Simulation summary

With r2SCAN+rVV10, we obtain for Y5Si3 (10-10) (P63/mcm)/lanthanum copper oxyselenide (100) (P4/nmm) a shortest distance across of 2.17 Å and an interface dipole of 0.385 eV.